Computed values

Compound & Space group & Case & Functional & Result \\
\hline
Nb1 O5 P1 & Imm2 & - & an independent-particle absorption spectrum (r2SCAN, shifted to G0W0's gap) & computed energy of the absorption threshold above the fundamental gap 0.20 eV \\
Ca1 In2 S4 & P-3m1 & gap: own, wavelength: 589, thickness: 500 & an independent-particle absorption spectrum (r2SCAN, shifted to LDA's gap) & computed energy of the absorption threshold above the fundamental gap 0.93 eV; difference in optical absorption threshold between polarizations 0.73 eV; α(589 nm) 2.37 per μm; theoretical maximum solar cell efficiency for a film 500 nm thick 6.6 % \\
F6 Hg3 Sn1 & P2$_{1}$/c & gap: G0W0, wavelength: 589, thickness: 500 & an independent-particle absorption spectrum (r2SCAN, shifted to G0W0's gap) & computed energy of the absorption threshold above the fundamental gap 0.10 eV; 589 nm refractive index 1.88; birefringence at a wavelength of 589 nm 0.527 \\
Cd(HCO$_{2}$)(OH) & Pmn2$_{1}$ & gap: HSE06, wavelength: 589, thickness: 500 & an independent-particle absorption spectrum (r2SCAN, shifted to HSE06's gap) & computed energy of the absorption threshold above the fundamental gap 0.17 eV; difference in optical absorption threshold between polarizations 0.31 eV; α(589 nm) 0.00 per μm; theoretical maximum solar cell efficiency for a film 500 nm thick 0.0 %; 589 nm refractive index 1.71; birefringence at a wavelength of 589 nm 0.178 \\
Ge1 Hf1 Se1 Te2 & P2$_{1}$/m & gap: G0W0, wavelength: 1064, thickness: 500 & an independent-particle absorption spectrum (r2SCAN+rVV10, shifted to G0W0's gap) & computed energy of the absorption threshold above the fundamental gap 0.31 eV; difference in optical absorption threshold between polarizations 0.25 eV; α(1064 nm) 2.84 per μm; theoretical maximum solar cell efficiency for a film 500 nm thick 17.3 %; 1064 nm refractive index 3.73; birefringence at a wavelength of 1064 nm 0.797 \\
O4 Rh1 V1 & I4$_{1}$md & gap: own, wavelength: 589, thickness: 500 & r²SCAN & computed energy of the absorption threshold above the fundamental gap 0.50 eV; computed Kane energy at the minimum direct band gap 0.00 eV; difference in optical absorption threshold between polarizations 0.13 eV; α(589 nm) 34.58 per μm; theoretical maximum solar cell efficiency for a film 500 nm thick 6.4 %; 589 nm refractive index 2.80 \\
Be2 Cl6 Mg1 & C2 & gap: HSE06, wavelength: 589, thickness: 500 & an independent-particle absorption spectrum (r2SCAN+rVV10, shifted to HSE06's gap) & computed energy of the absorption threshold above the fundamental gap 0.14 eV; difference in optical absorption threshold between polarizations 0.15 eV; α(589 nm) 0.00 per μm; theoretical maximum solar cell efficiency for a film 500 nm thick 0.0 %; 589 nm refractive index 1.70; birefringence at a wavelength of 589 nm 0.008 \\
Cs1 Rb1 S1 & Pnma & gap: HSE06, wavelength: 589, thickness: 500 & an independent-particle absorption spectrum (r2SCAN+rVV10, shifted to HSE06's gap) & computed energy of the absorption threshold above the fundamental gap 0.30 eV; difference in optical absorption threshold between polarizations 0.13 eV; α(589 nm) 0.00 per μm; theoretical maximum solar cell efficiency for a film 500 nm thick 0.8 %; 589 nm refractive index 1.99; birefringence at a wavelength of 589 nm 0.028 \\